compound; functional; remark; result
cubic SrF2(111) on top of hexagonal WC(10-10); r2SCAN+rVV10; "an idealized interface; this method failed its lab check"; "inverse interface capacitance (electronic and ionic response) -0.3 m²/F; interface contribution to EOT (relaxed ions) -0.1 angstrom"
MgAg/F-terminated diamond(111) contact; r2SCAN with HSE06 band edges; this method failed its lab check; "Schottky barrier Φ_n 0.19 eV; Schottky barrier Φ_p 5.11 eV"